At the r²SCAN+rVV10 level, ordered FeSi₄As₁.₅P₂.₅ (space group P1) shows a median photon energy of the optical transitions of 4.015 eV.
According to GGA-PBEsol, Cu4TiTe4 (space group I-42m) has a median photon energy of the optical transitions of 2.494 eV.
At the SCAN0 level, RaAlSiH (space group P3m1) shows a median photon energy of the optical transitions of 4.263 eV.
According to HSE, ordered Rb₀.₅Cs₀.₅Au₂As₀.₇₅P₀.₂₅ (space group C222) has a median photon energy of the optical transitions of 3.027 eV.
At the r²SCAN level, BaSrBi2Cu2S6 (space group Amm2) shows a median photon energy of the optical transitions of 4.718 eV and an E_mix (ref. BaBiCuS₃ and SrBiCuS₃, both Cmcm) of 2.656 meV/atom.
At the HSE level, MgAlGaGeN₄ (space group Ima2) shows a median photon energy of the optical transitions of 9.181 eV.
According to GGA-PBEsol, TaNbO₅ (space group P4/nmm) has a median photon energy of the optical transitions of 6.322 eV.
According to rev-vdW-DF2, AlGeS₃ (space group P3̄1m) has a median photon energy of the optical transitions of 5.320 eV.
At the HSE level, Sn₄SO₇ (space group R3) shows a median photon energy of the optical transitions of 8.211 eV.
According to HSEsol, OsGe (space group P2₁3) has a median photon energy of the optical transitions of 3.708 eV.
At the GW (G0W0@r²SCAN) level, MgAs2P2 (space group P21/c) shows a median photon energy of the optical transitions of 4.873 eV.
According to HLE17, Cd₂ZrO₄ (space group P4₃22) has a median photon energy of the optical transitions of 7.845 eV.
According to r²SCAN, Zn3CdSe4 (space group Amm2) has a median photon energy of the optical transitions of 5.654 eV and an E_mix (ref. ZnSe and CdSe, both P42/mnm) of 16.05 meV/atom.
According to r²SCAN, ordered Zn₀.₂Cd₀.₈Se₀.₄S₀.₆ (space group C2) has a median photon energy of the optical transitions of 5.883 eV and an E_mix (ref. ZnCd₄Se₅ and ZnCd₄S₅, both I4̄) of 3.633 meV/atom.
At the HSE level, Ca₄GeTe₂S₃ (space group C2) shows a median photon energy of the optical transitions of 5.687 eV and an E_mix (ref. Ca₄GeS₅ and Ca₄GeTe₅, both I4) of 62.40 meV/atom.
According to TM, ordered CdS₀.₇₅Se₀.₂₅ (space group Cm) has a median photon energy of the optical transitions of 5.349 eV.
At the r²SCAN+rVV10 level, Ag3Sc2AlO6 (space group C2/m) shows a median photon energy of the optical transitions of 5.671 eV.
At the HSE level, LiMg₂InSe₄ (space group Ama2) shows a median photon energy of the optical transitions of 6.818 eV.
At the HSE level, PbCdSnSe₃ (space group C2) shows a median photon energy of the optical transitions of 3.214 eV.
According to r²SCAN, Cu₂ZnSiS₂Te₂ (space group Fmm2) has a median photon energy of the optical transitions of 4.618 eV.
According to HSE, Zn₂Y₃InGe₂N₈ (space group C2) has a median photon energy of the optical transitions of 7.032 eV.
According to DFT-LDA, Sn2O3 (space group R-3) has a median photon energy of the optical transitions of 5.697 eV.
At the GGA-PBEsol level, Ca₆Si₂NF (space group Fm3̄m) shows a median photon energy of the optical transitions of 1.920 eV.
According to rMGGAC, Cs₂LiSb (space group Cmcm) has a median photon energy of the optical transitions of 3.587 eV.